Nb5PSi2 in #69, Ge at the Si position, 1 out of 8 by HSE06 → N(E) within ~0.4 eV of EF 0.417 states/eV per atom